{"compound": "SrLaFeO4", "space_group": "I4mm, tetragonal", "method": "r²SCAN+U", "formation enthalpy [eV/atom]": -2.92}